Computed values

diamond cubic Si in Fd-3m, vacancy of Si, charge +1, spin 1/2, about D2d symmetry, nucleus: Si with 4 Si at 2.35 to 2.39 Å, 3.9 Å from the atom with the most spin, mean of 8 alike by r2SCAN on HSE06 geometries (remark: the ground state is unsure; may not be the lowest state of this charge; not fully relaxed; not the lowest state that a search found; the isotropic part lacks core polarization) → Si-29 contact hyperfine constant -10.3 MHz, ²⁹Si dipolar hyperfine coupling T (A∥ = a$_{iso}$ + 2T) -2.07 MHz
gaseous MnOBr⁺, rearranged, cation of: bromooxomanganese by ωB97M-V//ωB97X-D3(BJ) → spin multiplicity of the ground state 6